Calculated properties

| crystal | symmetry | case | functional | result |
|---|---|---|---|---|
| LaYAl2O6 | Pmma | Pmma order with 33% unlike pairs | LDA | calculated band gap 3.85 eV |
| Fe2GaC | P-6m2 | - | SOGGA | magnetic moment per atom 0.00 μB/atom |
| Ir3Pd5 | C2/c | - | PET-MAD-S 1.6 (machine-learned potential) | formation energy from the elements 0.14 eV/atom |
| Ti2Co2In | P4/mbm | - | vdW-DF-cx | calculated band gap 0.00 eV |